Calculated properties

1. perovskite cell of 8 BaZrO3 units with 1 of its zirconium atoms replaced by cerium, R-3, stress-free, axes a_pc ≤ b_pc ≤ c_pc: PBEsol on r²SCAN+rVV10 geometries (remark: this method missed its lab check) electronic dielectric constant along a 5.02, high-frequency dielectric constant along b 5.02, high-frequency dielectric constant along c 5.02